- gaseous GaMe3, name: trimethylgallium (TMGa): CCSD(T)//ωB97X-D3(BJ) vertical ionization potential 9.67 eV
- gaseous Ru(MeCp)H, name: hydrido(methylcyclopentadienyl)ruthenium: ωB97M-V//ωB97X-D3(BJ) (remark: not checked against measurements) vertical ionization potential 7.25 eV, adiabatic ionisation energy 6.94 eV, VEA 0.27 eV